{"compound": "AlN", "system": "complex formed by Li at the Al position and C at the N position, charge -2, spin 1/2, about C3v symmetry, nucleus: Al with 4 N at 1.83 to 1.91 Å, 4.88 Å from the atom with the most spin, mean of 3 alike", "method": "HSE06", "remark": "the isotropic part lacks core polarization", "smallest-magnitude principal value of the ²⁷Al hyperfine tensor [MHz]": 2.17, "intermediate-magnitude principal value of the ²⁷Al hyperfine tensor [MHz]": 2.41, "largest-magnitude principal value of the ²⁷Al hyperfine tensor [MHz]": 3.59}